Computed values

Within ωB97M-V//ωB97X-D3(BJ), the gas-phase dissociative ionization e⁻ + Hf(NMe2)3 → Hf(NMe2)2⁺ + NMe2 + 2 e⁻ (remark: not checked against measurements) is found to have a thermochemical onset at 0 K of 9.50 eV.
Within B2GP-PLYP-D3(BJ)//ωB97X-D3(BJ), gaseous ZnEt(SiMe3) (name: ethyl(trimethylsilyl)zinc) (remark: not checked against measurements) is found to have a VIE of 7.92 eV and an adiabatic ionization energy (AIE) of 7.37 eV.
A surface Mo atom (bonded to 10 Mo, and to C and O of the adsorbate; 0.1 Å above the adsorbate-free surface's top heavy atom) beside intact adsorbed acetic acid on bare Mo(110) (coverage 0.89 per nm²) was studied in PBEsol ΔSCF on r2SCAN+rVV10 geometries, where its EB(Mo 3d5/2) (EF = 0, calibrated to one experimental line) equals 227.77 eV and its XPS chemical shift of Mo 3d5/2 from the substrate component equals -0.12 eV.
Within rev-vdW-DF2//r2SCAN+rVV10, tricarbonyl(trimethylenemethane)ruthenium adsorbed on a full inhibitor layer of aniline (bound by aniline + OH* → C6H6N* + H2O; 3.8 per nm²) on amorphous RuO₂ film on Ru(0001) bearing 3.8 OH/nm² (model of the native oxide on Ru) (1.57 nm² supercell) (remark: not checked against measurements; its electronic state is in doubt; one patch of a glass that a learned potential made) is found to have an adsorption energy for molecular (undissociated) adsorption, negative if favorable of -0.40 eV.
Within HSE06, interstitial molecular O₂ in amorphous In-Ga-Zn-O with In:Ga:Zn of 1:2:1 (site next to a void, relaxing at q = 0 to triplet O₂ with no O–metal bonds) (remark: a learned potential made the glass; not checked against measurements, and a related check on crystals missed; one site in one model; includes a lasting rearrangement of the glass) is found to have an Ec − ε(2-/0) of 0.86 eV and an Ec − ε(2-/-) of 0.96 eV.
Within rev-vdW-DF2//r2SCAN+rVV10, the reaction Hf* + F* + CF3COOH(g) → Hf(CF3COO)* + HF(g) at a top Hf atom (originally bonded to 6 F) on HfF4(100) (1.52 nm² cell) (remark: not checked against measurements) is found to have an energy of reaction for ligand uptake of -0.02 eV.
Within RPBE//r2SCAN+rVV10, the etch step (*Si)2(*SiF)Si• + PF5(g) → (*Si)2(*SiF)SiF + PF4(g) (the dangling bond taking F from PF5) on Si(100)-(2×1), with one F on each dimer atom (1.18 nm² cell) (remark: not checked against measurements; its electronic state is in doubt) is found to have a reaction energy before product desorption, relative to the separated reactants of 1.11 eV.
Within r2SCAN+rVV10, the band of the antisymmetric C-H stretch of CH3 bonded to Si (18 modes per cell) on amorphous SiO2 with 2.1 OSiMe3 and 2.1 OH per nm² (1.5 nm² cell) (remark: one small patch, and a learned potential made the glass) is found to have a mean bond distance of the stretching bonds of 1.094 angstrom and a Cartesian spring constant between the bonded atoms along the internuclear axis of 30.1 eV/Å².